First-principles data

| Formula | Symmetry | Case | Theory | Remark | Result |
|---|---|---|---|---|---|
| yttrium(III) oxide (Y2O3) | Ia-3, No. 206 | bixbyite-type structure, in tension along [110], other stresses relaxed | HSE06 on r2SCAN geometries | the same calculation in r2SCAN missed its lab check | ideal tensile strength (ITS) estimate at the critical strain from r2SCAN 18.7 GPa |
| silicon carbide (SiC) | F-43m, No. 216 | in tension along [211], other stresses relaxed | RPBE | the same calculation in r2SCAN missed its lab check | ideal tensile strength (first maximum of the true stress) 45.8 GPa |
| fcc Au (perfect crystal) | - | pulled normal to (111) at 0 K with the lateral lattice held and no shear, in its smallest cell, which allows no slip | PBEsol | not checked against measurements | σ_ideal (peak normal tensile stress) 16.0 GPa |
| cadmium selenide (CdSe) | P63mc, No. 186 | wurtzite structure, in tension along [2-1-10], other stresses relaxed | RPBE | the same calculation in r2SCAN missed its lab check | ideal tensile strength (first maximum of the true stress) 5.08 GPa |
| interstitial N at the Σ5 (210)[001] symmetric tilt grain boundary in fcc Cu | - | one N atom per 0.14 nm² of boundary, pulled along its normal at 0 K with the lateral lattice held, 30-site bicrystal 3.6 Å across at its narrowest with boundaries 12 Å apart | PBEsol | not checked against measurements; a rearranged structure's, as it gave way in part first, so it may depend much on the loading steps; usually a few % past an instability | σ_ideal (peak normal tensile stress) 17.7 GPa |
| GaSb | F-43m | in tension along [211], other stresses relaxed | RPBE | the same calculation in r2SCAN missed its lab check | ideal tensile strength (first maximum of the true stress) 7.33 GPa |
| Pd2Al3 | P-3m1 | D513 structure, in tension along [2-1-10], other stresses relaxed | r²SCAN | this method missed its lab check; in r2SCAN an instability sets in before the peak | ideal tensile strength (first maximum of the true stress) 21.3 GPa; ratio of theoretical strength to Young's modulus (σth/E) 0.112 |
| Ni2Al3 | P-3m1 | D513 structure, in tension along [2-1-10], other stresses relaxed | RPBE | the same calculation in r2SCAN missed its lab check; in r2SCAN an instability sets in before the peak | ideal tensile strength (first maximum of the true stress) 22.3 GPa |